{"compound": "K2GeSi3O9", "space_group": "#176", "method": "r2SCAN", "r2SCAN gap without SOC [eV]": 5.18}